Simulation summary

1. strontium zinc aluminum oxide (SrZnAl2O5) in No. 5: DFT-r2SCAN lowest zone-center optical phonon frequency (negative if imaginary) 31.26 cm-1, ε_∞ (isotropic average) 3.318, long-wavelength refractive index n_∞ averaged over polarisation directions 1.822